DFT results

Be2SSe in I-42d; DFT-PBEsol; calculated minimum vertical band gap: 2.615 eV
Rh2PdAuNi4Ge4 in I4mm, +0.8% biaxial strain in the (001) plane; DFT-PBEsol (remark: without LO-TO splitting); top zone-centre optical mode: 311 cm⁻¹
Ti3GaB in Pm-3m; DFT-PBEsol; volume per atom: 15 Å^3/atom
InAl3As4 in P3m1; SevenNet-l3i5 (machine-learned potential); lowest Γ-point phonon frequency excluding acoustic modes (imaginary reported as negative): 46.13 cm⁻¹